Calculated properties

According to DD-RSH-CAM, Ru on Ba's site in rhombohedral BaTiO3 [R3m] (remark: further charges may be stable) has a (-1/0) thermodynamic transition level above the valence band edge of 3.96 eV, a (-1/0) thermodynamic transition level below the conduction band edge of 1.26 eV, a (-2/-1) thermodynamic transition level above the valence band edge of 4.72 eV and a (-2/-1) thermodynamic transition level below the conduction band edge of 0.50 eV. At the r²SCAN with HSE06 band edges level, nitrogen substituting for oxygen (NO) in monoclinic AgInW2O8 (silver indium tungsten oxide) [#13] (site 4g at 0.38 0.12 0.9) shows an emission FWHM at room temperature for electron capture in charge state 0 of 0.47 eV.